Compound & Symmetry & Case & Theory & Result \\
\hline
ZrTiTa2Ir4Si4 & Pm & -3% biaxial strain in the (001) plane, other dimensions held & DFT (PBE) & mean distance to the nearest neighbour 2.468 Å; shortest distance from Ti to its first shell of neighbours 2.614 Å; longest distance from Ti to its first shell of neighbours 2.970 Å \\
SSe3SiSn & P3m1 & - & PET-MAD-S 1.6+D3(BJ) (machine-learned potential) & shear modulus (Hill average) 20.25 GPa; Young's modulus (Hill average) 51.38 GPa; elastic constant C11 122.5 GPa; elastic constant C12 49.75 GPa; elastic constant C13 10.41 GPa; elastic constant C33 32.51 GPa \\
CsCl-type InRh & Pm-3m & on the lattice of ZrRh & PET-MAD-S 1.6 (machine-learned potential) & shear modulus (Hill average) 34.80 GPa; Young's modulus (Hill average) 93.65 GPa; elastic constant C11 126.2 GPa; elastic constant C12 88.52 GPa; elastic constant C44 52.42 GPa; Poisson's ratio (Hill average) 0.346 \\
Cs2I6Sn double perovskite & - & uniaxial [001] strain of -1% & DFT-LDA & energy relative to the unstrained cell 0.106 meV/atom; uniaxial stress, positive in tension -0.101 GPa \\
Al7Co3Ti6 & Pmm2 & under an applied pressure of 10 GPa & WC & magnetic moment 0.00 μB per atom \\
As2LaRh2 & P4/nmm & (001) plane strained biaxially by -0.75% & r2SCAN meta-GGA & volume 18.5 Å³ per atom \\
Pb2MgSe2Te & P-3m1 & - & DFT (PBE) & electron effective mass 0.22 electron masses \\
Fe7Ni & P4/mmm & - & DFT (PBE) & magnetic moment 2.23 μB per atom \\
In3Mg3Si2 & Pm & (001) plane strained biaxially by -3.6% & DFT (PBE) & lattice constant a 6.515 Å; lattice constant b 4.099 Å; lattice constant c 6.875 Å; density 4.446 g/cm³; mean distance to the nearest neighbour 2.711 Å; shortest distance from In to its first shell of neighbours 2.660 Å \\
Al2CoCu & P4/mmm & - & DFT (PBEsol) & elastic constant C13 135.5 GPa; elastic constant C33 220.1 GPa; elastic constant C44 125.2 GPa; Drude plasma energy (mean over directions) 5.424 eV; Drude plasma energy (in the basal plane) 5.798 eV; Drude plasma energy (along c) 4.587 eV \\
Ag2InSn & P3m1 & (0001) plane strained biaxially by +2% & r2SCAN meta-GGA & calculated band gap 0.00 eV \\
HfO8Zr3 & C222 & - & DFT (PBEsol) & calculated smallest direct gap 3.995 eV \\